Calculated properties

formula, space group, system, theory, remark, result, measured
trigonal SiGe4C, P3m1, +1.5% uniaxial strain along [1-100], DFT (PBEsol), -, lowest Γ-point phonon frequency excluding acoustic modes (imaginary reported as negative) 62.36 cm⁻¹, -
monoclinic PtAl7, C2/m, -, HSE06 hybrid DFT, -, DOS within ~0.2 eV of E_F 0.279 states/eV per atom, -
monoclinic CuHg2InSe4, Cm, -, MACE-MPA-0 (machine-learned potential), without LO-TO splitting, highest-frequency Γ mode without LO–TO splitting 183 cm⁻¹, -
Au3Cu, Pm-3m, -, HSE06 hybrid DFT, -, computed band-gap energy 0.00 eV, "band gap = 0 eV (ordered L1_2, metallic, no gap)"
orthorhombic Ru3Ni2, Cmmm, -, DFT (PBEsol), -, DOS within ~0.2 eV of E_F 1.296 states/eV per atom; G_VRH 132.9 GPa; E_VRH 346.2 GPa; Poisson's ratio (Voigt–Reuss–Hill average) 0.303; longitudinal acoustic velocity (polycrystalline average) 6.418 km s⁻¹; isotropic aggregate V_S 3.414 km s⁻¹, -
VGe2, I4/mmm, -, DFT-LDA, -, cell volume per atom 14.0 Å^3/atom, -
orthorhombic SrCaAg2Ni2Si4, C222, -, DFT (PBEsol), -, computed band-gap energy 0.00 eV, -
tetragonal NaPtPS4, I4/mcm, at 0.5 GPa, B1WC, -, computed band-gap energy 2.52 eV, -
tetragonal Y2CuZnAs2O2, P-4m2, +1.6% biaxial strain in the (110) plane, DFT (PBEsol), without LO-TO splitting, highest-frequency Γ mode without LO–TO splitting 539 cm⁻¹, -
Zr2SnPtS8, P3m1, -, rVV10, -, computed band-gap energy 0.54 eV, -
orthorhombic Sc3HfAl2Rh6, Immm, -, DFT (PBEsol), -, bulk modulus 178 GPa, -
monoclinic YNbS4, P2/c, -, DFT (PBEsol), -, formation energy -1.39 eV/atom, -